[r2SCAN+rVV10] Al2GaP2Sb (space group Imm2, No. 44): average volume per atom = 22.9 Å^3/atom
[DFT (r2SCAN)] ordered Sc0.75Al0.25N (space group Pm-3m, No. 221), at 20 GPa: cell parameter a = 4.308 angstrom, mass density = 4.524 g cm⁻³, average nearest-neighbor distance = 2.154 angstrom, shortest Sc–neighbor distance in the first coordination shell = 2.154 angstrom, longest Sc bond length in the first coordination shell = 2.154 angstrom, (V − V0)/V0 = -7.480 %
[PBEsol0] MoCrLa2O8 (space group C2, No. 5), +2% uniaxial strain along [001]: magnetic moment = 0.17 μ_B/atom
[DFT (r2SCAN)] CaZrBi2 (space group R-3m), +2.4% uniaxial strain along [1-100], other dimensions held (remark: without LO-TO splitting): top zone-centre optical mode = 175 cm⁻¹